Computed values

| Formula | Space group | Case | Theory | Result | measured |
|---|---|---|---|---|---|
| B20 RuGe | P213 | - | r²SCAN | atomic volume 14 Å³ per atom | - |
| TiCs2S3 | Cmcm | (201)-oriented surface | r²SCAN | E_surf 0.2 J m-2 | - |
| Zn2HgMgTe4 | I-42m | - | r²SCAN+rVV10 | atomic volume 31 Å³ per atom | - |
| Ga2CoFe5 | P-4m2 | double counting: fixed, bands: r2scan, kelvin: 600 | r²SCAN+DMFT at 600 K with a fixed double counting | magnetic-ion character at the poorer band edge in DMFT, set to 0 if gapless or if a wide band determines the gap 0.00 %; average long-lived magnetic moment of the Fe atoms from DMFT 1.59 Bohr magnetons | - |
| Ti3Ba3O8 | P-1 | - | r²SCAN+U | shear modulus μ 82.6 GPa; E 206 GPa | - |
| geikielite (TiMgO3) | - | - | HSE | calculated VBM–CBM gap 5.3 eV | band gap = 3.7 eV (298 K) |
| CoZr5 | Cmcm | - | r²SCAN | atomic volume 21 Å³ per atom | - |
| Cu6Ga5 | Cm | (100) surface | r²SCAN | E_surf 0.8 J m-2 | - |
| Al5FeMn4 | P4/mmm | - | r²SCAN | calculated VBM–CBM gap 0.0 eV | - |
| Mg2BaN2 | P-3m1 | - | HSE | calculated VBM–CBM gap 1.9 eV | - |
| orthorhombic Cu3Ge | - | - | r²SCAN | net magnetization 0.0 μB per atom | - |
| CuPm | Cmcm | - | r²SCAN | crystallographic density D_x 7.54 g/cm^3; energy relative to the most stable decomposition products 14 meV atom⁻¹; electronic DOS g(E_F) 0.76 per eV per atom | - |
| RhMnLaSi2 | I-4m2 | - | r²SCAN | shear modulus μ 75 GPa; E 186 GPa | - |
| C15 Cr2Hf | - | nonmagnetic calculation | r²SCAN | compression modulus 202 GPa | - |
| merwinite (MgCa3Si2O8) | - | - | diffusion Monte Carlo on cohesion (with LDA's fixed nodes, against r²SCAN) | DMC correction to the cohesive energy -0.02 eV per atom | - |
| Ni12Fe3Li | Im-3m | - | r²SCAN | compression modulus 192 GPa | - |